Simulation summary

Calculations on In<sub>8</sub>Al<sub>3</sub>GaP<sub>12</sub> (space group P1) with r2SCAN meta-GGA (remark: doubtful: it includes the strain energy of another functional's geometry) yield an E<sub>mix</sub> (ref. In<sub>2</sub>GaP<sub>3</sub> and In<sub>2</sub>AlP<sub>3</sub>, both Cm) of 0.144 meV atom⁻¹.
With DFT-LDA, we obtain for In<sub>4</sub>AlGaP<sub>6</sub> (space group P1) (remark: doubtful: it includes the strain energy of another functional's geometry) an E<sub>mix</sub> (ref. In<sub>2</sub>GaP<sub>3</sub> and In<sub>2</sub>AlP<sub>3</sub>, both Cm) of 0.467 meV atom⁻¹.